Calculations on ScRh6Ga5(010) surface (Cmmm) (thickness t = 19.2 Å) with MS0 yield a density of states N(E) averaged over approximately E_F ± 0.2 eV of 0.306 states/eV per atom. Calculations on S-site Se (Se_S) (site 1 of 4) in TaSn3S8 (P2/m) (1/16 substitution) with r2SCAN-L (remark: doubtful: it includes the strain energy of another functional's geometry) yield an energy of substitution of 0.20 eV. With SevenNet-l3i5 (machine-learned potential), we obtain for Pb4Cd3Te3Se4 (Cm) an enthalpy of formation of -0.45 eV per atom. With HSE06, we obtain for the (100) surface of Fe4Pt4Ni (I4/mmm) (8.1 Å film) (remark: doubtful: the run may have ended in a false, metastable or unconverged electronic or spin state) a net spin moment of 1.74 μB per atom. With HSE06, we obtain for the (100) surface of Ru2NiCuAl4 (I4mm) (8.0 Å film) a density of states N(E) averaged over approximately E_F ± 0.2 eV of 0.347 states/eV per atom. Calculations on Zn2PAt(110) surface (I-42d) (thickness t = 6.3 Å) with PET-MAD-S 1.6 (machine-learned potential) yield a surface energy γ of 0.41 J/m2. With r2SCAN+D3(BJ), we obtain for a sheet of AuPS2 (Pm) (1 layer) an enthalpy of formation of -0.11 eV per atom. With LDA, we obtain for Zn-site Ag (Ag_Zn) in Rb4CdZnSn2 (C2/m) (1/4 substitution) (remark: doubtful: the moment doesn't fit the electron count, so bands are partly filled on this k-mesh) a cell spin magnetic moment of 0.750 Bohr magnetons and a maximum local spin moment of 0.272 Bohr magnetons. Calculations on HoRu2Ge2(100) surface (I4/mmm) (thickness t = 4.2 Å) with PBEsol yield a surface energy γ of 1.90 J/m2. Calculations on a neutral Cl self-interstitial (Cl_i) in YbBi2O4Cl (P4/mmm) (32-atom cell, chemical potentials of the pure elements) with r²SCAN yield a defect formation energy of 1.98 eV. With PET-OMat-S+D3(BJ) (machine-learned potential), we obtain for InGeTe3 (P-31m) an enthalpy of formation of -0.17 eV per atom. With LDA, we obtain for ScMn2C2 (Fddd) (remark: doubtful: it includes the strain energy of another functional's geometry) an enthalpy of formation of -0.43 eV per atom.